At the DFT (LDA) level, a 5-layer stack of WSe2 in AbA BcB CbC BcB AbA stacking (sites lettered from the bottom, anions in capitals) (remark: not checked against measurements) shows a ΔV (electrostatic potential averaged over atomic sites, layer 2 − layer 1, counted from the bottom) of -50.8 mV, a ΔV (electrostatic potential averaged over atomic sites, layer 3 − layer 2, counted from the bottom) of -1.4 mV, a ΔV (electrostatic potential averaged over atomic sites, layer 4 − layer 3, counted from the bottom) of 1.4 mV and a ΔV (electrostatic potential averaged over atomic sites, layer 5 − layer 4, counted from the bottom) of 50.8 mV.

According to HSE06 on r²SCAN+rVV10 geometries, a 4-layer stack of MoS2 in AbA BcB CbC BaB stacking (sites lettered from the bottom, anions in capitals) (remark: not checked against measurements) has a ΔV (electrostatic potential averaged over atomic sites, layer 2 − layer 1, counted from the bottom) of -43.6 mV, a ΔV (electrostatic potential averaged over atomic sites, layer 3 − layer 2, counted from the bottom) of -0.7 mV and a ΔV (electrostatic potential averaged over atomic sites, layer 4 − layer 3, counted from the bottom) of -56.4 mV.

At the optB86b-vdW level, a 5-layer stack of BN in Ab Bc Ab Ca Ab stacking (sites lettered from the bottom, anions in capitals) (remark: not checked against measurements) shows a ΔV (electrostatic potential averaged over atomic sites, layer 2 − layer 1, counted from the bottom) of 157.0 mV, a ΔV (electrostatic potential averaged over atomic sites, layer 3 − layer 2, counted from the bottom) of -138.7 mV, a ΔV (electrostatic potential averaged over atomic sites, layer 4 − layer 3, counted from the bottom) of -141.6 mV and a ΔV (electrostatic potential averaged over atomic sites, layer 5 − layer 4, counted from the bottom) of 112.5 mV.

According to DFT (LDA), AbA/BaB/AcA/CbC/BcB-stacked 5-layer WS2 (bottom-up stacking notation, uppercase anions) (remark: not checked against measurements) has a ΔV (electrostatic potential averaged over atomic sites, layer 2 − layer 1, counted from the bottom) of 12.3 mV, a ΔV (electrostatic potential averaged over atomic sites, layer 3 − layer 2, counted from the bottom) of -78.0 mV, a ΔV (electrostatic potential averaged over atomic sites, layer 4 − layer 3, counted from the bottom) of -79.1 mV and a ΔV (electrostatic potential averaged over atomic sites, layer 5 − layer 4, counted from the bottom) of -13.1 mV.